Calculations on a neutral Ge-on-Co antisite (6-fold site) in Ti4Co7Ge6 [Im-3m] (34-atom cell) with GGA-PBEsol yield a mean outward shift of the defect site's first shell of neighbours of 0.103 Å and a largest shift of a host atom of 0.103 Å.
With GGA-PBEsol, we obtain for a neutral N vacancy (site 1 of 4) in GeSi2N4 [P21/m] (28-atom cell) a mean outward shift of the defect site's first shell of neighbours of -0.058 Å and a largest shift of a host atom of 0.131 Å.
Calculations on the neutral V_In defect (site 1 of 4) in In3P2As [Pmm2, #25] (cell size N_atoms = 24) with r²SCAN yield a mean outward shift of the defect site's first shell of neighbours of -0.186 Å and a largest shift of a host atom of 0.421 Å.
Calculations on the neutral V_P defect in NbP [I4_1md, #109] (cell size N_atoms = 36) with GGA-PBE yield a mean outward shift of the defect site's first shell of neighbours of 0.011 Å and a largest shift of a host atom of 0.051 Å.
With GGA-PBEsol, we obtain for the neutral V_S defect (site 2 of 2) in MgS [P6_3mc, #186] (cell size N_atoms = 32) a mean outward shift of the defect site's first shell of neighbours of -0.179 Å and a largest shift of a host atom of 0.272 Å.
Calculations on the neutral Ni_Si defect (10-fold site) in PdNiSi4 [R-3m, #166] (cell size N_atoms = 24) with GGA-PBEsol yield a mean outward shift of the defect site's first shell of neighbours of -0.043 Å and a largest shift of a host atom of 0.164 Å.
With GGA-PBE, we obtain for a neutral Ga vacancy in Ga2S2Te [I41md] (30-atom cell) a mean outward shift of the defect site's first shell of neighbours of -0.278 Å and a largest shift of a host atom of 1.143 Å.
Calculations on the neutral Al_Ga defect in In2GaAlN4 [Pm, #6] (cell size N_atoms = 32) with GGA-PBE yield a mean outward shift of the defect site's first shell of neighbours of -0.056 Å and a largest shift of a host atom of 0.058 Å.
Calculations on the neutral V_Nb defect in A15 Nb3Sb (cell size N_atoms = 32) with r²SCAN yield a mean outward shift of the defect site's first shell of neighbours of 0.005 Å and a largest shift of a host atom of 0.049 Å.
Calculations on the neutral Ga_As defect (site 3 of 3) in Ga2Al2PAs3 [P1, #1] (cell size N_atoms = 32) with GGA-PBE yield a mean outward shift of the defect site's first shell of neighbours of 0.031 Å and a largest shift of a host atom of 0.083 Å.
With GGA-PBE, we obtain for the neutral V_Ga defect (next to 6 O) in Ga3NO3 [R-3m, #166] (cell size N_atoms = 28) a mean outward shift of the defect site's first shell of neighbours of 0.158 Å and a largest shift of a host atom of 0.191 Å.
Calculations on a neutral Cl vacancy in Au2ClBr [I41md] (under -2.4% of biaxial strain in the (001) plane, 32-atom cell) with GGA-PBE yield a mean outward shift of the defect site's first shell of neighbours of 0.137 Å and a largest shift of a host atom of 0.840 Å.
Calculations on the neutral Se_Te defect in W2Se3Te [P3m1, #156] (cell size N_atoms = 24) with rev-vdW-DF2 yield a mean outward shift of the defect site's first shell of neighbours of -0.033 Å and a largest shift of a host atom of 0.033 Å.
Calculations on a neutral Hg-on-Te antisite (site 4 of 5) in Cd4Hg2STe5 [P3m1] (36-atom cell) with GGA-PBE yield a mean outward shift of the defect site's first shell of neighbours of 0.114 Å and a largest shift of a host atom of 0.214 Å.
With r²SCAN, we obtain for a neutral O vacancy in α-cristobalite SiO2 [P41212] (24-atom cell) a mean outward shift of the defect site's first shell of neighbours of -0.292 Å and a largest shift of a host atom of 0.885 Å.
Calculations on the neutral Sb_Al defect (next to 3 As and 1 Sb) in Al5PAs2Sb2 [Cm, #8] (cell size N_atoms = 30) with GGA-PBE yield a mean outward shift of the defect site's first shell of neighbours of 0.282 Å and a largest shift of a host atom of 0.296 Å.
With GGA-PBEsol, we obtain for a neutral Li vacancy (site 1 of 3) in Li5TaO5 [C2/m] (33-atom cell) a mean outward shift of the defect site's first shell of neighbours of 0.115 Å and a largest shift of a host atom of 0.178 Å.
With rev-vdW-DF2, we obtain for the neutral Pt_Se defect in Pt2S2SeTe [P3m1, #156] (cell size N_atoms = 24) a mean outward shift of the defect site's first shell of neighbours of -0.044 Å and a largest shift of a host atom of 0.210 Å.
Calculations on a neutral Hf vacancy in HfCoNiSi2 [I-4m2] (25-atom cell) with GGA-PBEsol yield a mean outward shift of the defect site's first shell of neighbours of -0.002 Å and a largest shift of a host atom of 0.076 Å.
With GGA-PBEsol, we obtain for the neutral V_As defect in 2H-GaAs (cell size N_atoms = 36) a mean outward shift of the defect site's first shell of neighbours of -0.196 Å and a largest shift of a host atom of 0.379 Å.
Calculations on the neutral V_S defect (next to 3 Al and 1 Cu) in CuAl5S8 thiospinel (cell size N_atoms = 28) with GGA-PBE yield a mean outward shift of the defect site's first shell of neighbours of -0.115 Å and a largest shift of a host atom of 0.603 Å.
Calculations on the neutral V_Sn defect in Sn2Si3Ge5 [I-4m2, #119] (cell size N_atoms = 30) with GGA-PBEsol yield a mean outward shift of the defect site's first shell of neighbours of -0.446 Å and a largest shift of a host atom of 0.486 Å.
With r²SCAN, we obtain for a neutral Bi vacancy in Rh2Bi [Fm-3m] (24-atom cell) a mean outward shift of the defect site's first shell of neighbours of -0.483 Å and a largest shift of a host atom of 1.028 Å.
Calculations on the neutral V_Si defect (site 3 of 7) in Si7CGe6 [R3m, #160] (cell size N_atoms = 42) with GGA-PBEsol yield a mean outward shift of the defect site's first shell of neighbours of 0.452 Å and a largest shift of a host atom of 0.753 Å.